Relaxed structures from a DFT study of these cases:
- the reaction Ca(OCH3)* + CH3OH(g) → Ca(OCH3)2* + H* (on O) at a top Ca atom (originally bonded to 5 O) on bare CaO(100)
- the reaction Ca(OCH3)2* + 2 H* (on O) → Ca vacancy holding 2 H + Ca(OCH3)2(g) at a top Ca atom (originally bonded to 5 O) on bare CaO(100)
- the reaction Ca* + 2 CH3OH(g) → Ca vacancy holding 2 H + Ca(OCH3)2(g) at a top Ca atom (originally bonded to 5 O) on bare CaO(100)
- the etch reaction CaO(s) + 2 CH3OH(g) → Ca(OCH3)2(g) + H2O(g) of bulk CaO (Fm-3m)
- a top Ca atom (originally bonded to 5 O) carrying 1 OCH3 (the surface has 1 H on its O atoms) on bare CaO(100)
- a top Ca atom (originally bonded to 5 O) carrying 2 OCH3 (the surface has 2 H on its O atoms) on bare CaO(100)

They can include metastable forms and reference structures, such as a clean host or a free molecule. Learned potentials proposed many of the starting structures, and made any amorphous part.

A slab (C2Ca48H8O50), relaxed in r2SCAN+rVV10 with the first 24 atoms held:
108
Lattice="12.1866 0 0 4.6871 11.2492 0 0 0 27.5" pbc="T T F"
O 0 0.001 6.023
Ca 9.844 0.47 6
O 7.499 0.938 6.024
Ca 5.157 1.407 6
O 2.812 1.876 6.024
Ca 12.656 2.345 6
O 10.311 2.813 6.023
Ca 7.969 3.282 6
O 5.623 3.75 6.023
Ca 3.282 4.218 6.001
O 13.123 4.688 6.023
Ca 10.781 5.157 6.001
O 8.436 5.625 6.024
Ca 6.093 6.094 6
O 3.749 6.563 6.024
Ca 13.593 7.032 6
O 11.249 7.5 6.023
Ca 8.906 7.969 6
O 6.562 8.437 6.024
Ca 4.219 8.906 6.001
O 14.061 9.375 6.024
Ca 11.718 9.844 6
O 9.374 10.313 6.023
Ca 7.031 10.781 6
O 5.154 1.407 8.347
O 3.281 4.217 8.348
O 10.778 5.156 8.34
O 13.6 7.033 8.343
O 8.904 7.968 8.338
O 11.722 9.849 8.342
Ca -0.001 -0.001 8.369
O 9.844 0.476 8.354
Ca 7.503 0.941 8.364
Ca 2.805 1.871 8.365
O 12.651 2.343 8.354
Ca 10.311 2.817 8.368
O 7.966 3.283 8.361
Ca 5.622 3.748 8.364
Ca 13.116 4.688 8.361
Ca 8.44 5.628 8.365
O 6.093 6.091 8.362
Ca 3.754 6.564 8.364
Ca 11.248 7.499 8.356
Ca 6.565 8.435 8.368
O 4.224 8.906 8.354
Ca 14.071 9.381 8.366
Ca 9.372 10.306 8.36
O 7.028 10.777 8.354
Ca 5.147 1.389 10.733
Ca 3.261 4.217 10.736
Ca 13.589 7.037 10.724
O 11.273 7.515 10.73
Ca 11.721 9.839 10.725
O 0.001 0.001 10.781
Ca 9.847 0.495 10.77
O 7.497 0.944 10.774
O 2.801 1.868 10.771
Ca 12.638 2.35 10.76
O 10.298 2.825 10.796
Ca 7.978 3.311 10.755
O 5.61 3.741 10.778
O 13.129 4.688 10.755
Ca 10.756 5.164 10.764
O 8.423 5.619 10.772
Ca 6.122 6.091 10.754
O 3.754 6.558 10.776
Ca 8.904 7.946 10.761
O 6.568 8.417 10.796
Ca 4.242 8.901 10.77
O 14.073 9.383 10.769
O 9.376 10.318 10.753
Ca 7.03 10.761 10.761
O 10.847 5.222 13.033
O 9.005 8.013 13.028
O 9.839 0.486 13.109
Ca 7.489 0.849 13.102
O 5.133 1.378 13.081
Ca 2.772 1.846 13.118
O 12.653 2.343 13.106
O 7.799 3.213 13.078
Ca 5.483 3.651 13.085
O 3.247 4.21 13.083
Ca 13.118 4.705 13.107
O 5.968 5.969 13.085
Ca 3.659 6.588 13.101
O 13.607 7.051 13.07
Ca 11.301 7.534 13.078
O 4.229 8.896 13.108
Ca 14.08 9.388 13.112
O 11.744 9.851 13.07
Ca 9.389 10.302 13.105
O 7.029 10.778 13.108
Ca 16.862 11.241 13.128
Ca 10.4 2.851 13.268
Ca 6.629 8.496 13.272
Ca 8.615 5.762 13.483
H 8.216 3.422 13.992
H 6.243 6.214 14.028
O 9.146 3.912 15.039
O 7.119 6.948 15.031
H 7.522 3.636 16.32
C 8.628 3.592 16.294
C 7.154 6.968 16.424
H 8.91 2.576 16.62
H 8.184 6.891 16.812
H 6.731 7.898 16.839
H 6.591 6.135 16.876
H 8.978 4.284 17.073

A slab (C2Ca48H8O50), relaxed in r2SCAN+rVV10 with the first 24 atoms held:
108
Lattice="12.1866 0 0 4.6871 11.2492 0 0 0 27.5" pbc="T T F"
O 0 0.001 6.023
Ca 9.844 0.47 6
O 7.499 0.938 6.024
Ca 5.157 1.407 6
O 2.812 1.876 6.024
Ca 12.656 2.345 6
O 10.311 2.813 6.023
Ca 7.969 3.282 6
O 5.623 3.75 6.023
Ca 3.282 4.218 6.001
O 13.123 4.688 6.023
Ca 10.781 5.157 6.001
O 8.436 5.625 6.024
Ca 6.093 6.094 6
O 3.749 6.563 6.024
Ca 13.593 7.032 6
O 11.249 7.5 6.023
Ca 8.906 7.969 6
O 6.562 8.437 6.024
Ca 4.219 8.906 6.001
O 14.061 9.375 6.024
Ca 11.718 9.844 6
O 9.374 10.313 6.023
Ca 7.031 10.781 6
O 9.841 0.467 8.345
O 12.658 2.343 8.345
O 10.781 5.151 8.334
O 13.594 7.03 8.35
O 8.901 7.972 8.335
O 4.216 8.904 8.346
O 11.717 9.846 8.349
O 7.031 10.784 8.346
Ca 12.185 -0.001 8.358
Ca 7.5 0.937 8.371
O 5.16 1.416 8.355
Ca 2.818 1.879 8.36
Ca 10.311 2.815 8.363
O 7.964 3.281 8.369
Ca 5.629 3.753 8.37
O 3.291 4.219 8.355
Ca 13.122 4.691 8.364
Ca 8.442 5.629 8.364
O 6.09 6.091 8.37
Ca 3.748 6.563 8.371
Ca 11.243 7.497 8.36
Ca 6.564 8.437 8.364
Ca 14.055 9.371 8.361
Ca 9.377 10.309 8.364
Ca 9.837 0.462 10.739
Ca 12.665 2.349 10.73
O 8.423 5.618 10.748
O 11.243 7.498 10.747
Ca 4.209 8.903 10.739
Ca 7.039 10.788 10.73
O 0 0.001 10.757
O 7.501 0.945 10.789
Ca 5.166 1.407 10.757
O 2.821 1.881 10.766
O 10.306 2.791 10.762
Ca 7.984 3.318 10.764
O 5.647 3.765 10.835
Ca 3.284 4.228 10.757
O 13.142 4.682 10.758
Ca 10.76 5.174 10.757
Ca 6.132 6.094 10.764
O 3.755 6.562 10.79
Ca 13.548 7.029 10.757
Ca 8.914 7.943 10.76
O 6.541 8.441 10.765
O 14.053 9.368 10.765
Ca 11.7 9.804 10.756
O 9.376 10.33 10.759
O 10.833 5.046 12.993
O 8.832 8.056 13.006
O 9.845 0.45 13.08
Ca 7.499 0.823 13.111
O 5.165 1.412 13.106
Ca 2.786 1.858 13.114
O 12.679 2.32 13.074
Ca 10.419 2.775 13.093
O 3.291 4.225 13.106
Ca 13.11 4.685 13.12
Ca 3.642 6.606 13.112
O 13.582 7.034 13.103
Ca 6.568 8.55 13.093
O 4.203 8.915 13.08
Ca 14.058 9.373 13.111
O 11.718 9.837 13.097
Ca 9.369 10.301 13.12
O 7.02 10.81 13.075
Ca 16.862 11.242 13.101
O 8.047 3.149 13.154
Ca 5.517 3.677 13.2
O 6.001 6.219 13.153
Ca 11.248 7.507 13.335
Ca 8.736 5.828 13.551
H 7.792 3.565 14.017
H 6.287 5.819 14.015
O 7.017 4.677 14.94
O 10.076 6.723 15.186
H 10.177 4.738 15.835
H 11.724 5.587 15.792
C 10.637 5.747 15.979
C 7.042 4.725 16.346
H 7.693 5.53 16.713
H 7.414 3.784 16.776
H 6.039 4.895 16.765
H 10.543 5.964 17.057

A slab (C2Ca48H8O50), relaxed in r2SCAN+rVV10 with the first 24 atoms held:
108
Lattice="12.1866 0 0 4.6871 11.2492 0 0 0 27.5" pbc="T T F"
O 0 0.001 6.023
Ca 9.844 0.47 6
O 7.499 0.938 6.024
Ca 5.157 1.407 6
O 2.812 1.876 6.024
Ca 12.656 2.345 6
O 10.311 2.813 6.023
Ca 7.969 3.282 6
O 5.623 3.75 6.023
Ca 3.282 4.218 6.001
O 13.123 4.688 6.023
Ca 10.781 5.157 6.001
O 8.436 5.625 6.024
Ca 6.093 6.094 6
O 3.749 6.563 6.024
Ca 13.593 7.032 6
O 11.249 7.5 6.023
Ca 8.906 7.969 6
O 6.562 8.437 6.024
Ca 4.219 8.906 6.001
O 14.061 9.375 6.024
Ca 11.718 9.844 6
O 9.374 10.313 6.023
Ca 7.031 10.781 6
O 5.156 1.407 8.345
O 3.278 4.217 8.348
O 6.092 6.088 8.331
O 13.592 7.031 8.345
O 8.911 7.968 8.334
O 4.218 8.91 8.348
O 11.722 9.846 8.349
O 7.028 10.782 8.347
O 9.843 0.478 8.358
Ca 7.498 0.942 8.366
Ca 2.81 1.869 8.364
O 12.648 2.347 8.359
Ca 10.31 2.815 8.371
O 7.973 3.278 8.368
Ca 5.626 3.751 8.362
Ca 13.12 4.69 8.366
O 10.782 5.152 8.368
Ca 8.434 5.63 8.362
Ca 3.756 6.566 8.361
Ca 11.248 7.5 8.362
Ca 6.564 8.435 8.362
Ca 14.069 9.375 8.365
Ca 9.369 10.308 8.361
Ca 4.69 11.247 8.367
Ca 5.148 1.4 10.743
Ca 3.287 4.223 10.726
O 8.448 5.611 10.745
Ca 13.603 7.036 10.743
O 6.564 8.437 10.748
Ca 11.713 9.84 10.726
O 12.184 0.005 10.777
Ca 9.842 0.469 10.758
O 7.502 0.947 10.786
O 2.803 1.875 10.769
Ca 12.656 2.345 10.759
O 10.3 2.83 10.836
Ca 7.969 3.321 10.764
O 5.624 3.727 10.761
O 13.115 4.689 10.785
Ca 10.744 5.171 10.762
Ca 6.12 6.104 10.753
O 3.74 6.563 10.751
O 11.268 7.494 10.763
Ca 8.885 7.948 10.757
Ca 4.249 8.894 10.761
O 14.066 9.383 10.77
O 9.378 10.32 10.753
Ca 7.03 10.75 10.76
O 6.008 6.016 12.989
O 9 8.017 13.005
O 9.84 0.473 13.108
Ca 7.452 0.836 13.109
O 5.144 1.392 13.082
Ca 2.806 1.843 13.115
O 12.651 2.349 13.11
Ca 5.514 3.758 13.094
O 3.267 4.203 13.075
Ca 13.235 4.694 13.109
Ca 3.775 6.582 13.113
O 13.61 7.038 13.082
Ca 11.285 7.604 13.094
O 4.218 8.914 13.103
Ca 14.096 9.367 13.117
O 11.737 9.849 13.078
Ca 9.343 10.299 13.114
O 7.023 10.789 13.096
Ca 4.711 11.216 13.12
Ca 10.386 2.699 13.202
O 7.849 3.191 13.153
O 10.911 5.232 13.15
Ca 6.568 8.439 13.331
Ca 8.24 5.923 13.548
H 8.241 3.474 14.019
H 10.49 4.972 14.012
O 9.388 4.2 14.942
O 7.34 7.265 15.186
H 6.447 5.487 15.828
H 5.367 6.883 15.766
C 6.426 6.595 15.968
C 9.389 4.284 16.346
H 9.064 5.275 16.692
H 8.712 3.545 16.797
H 10.39 4.1 16.764
H 6.582 6.761 17.048
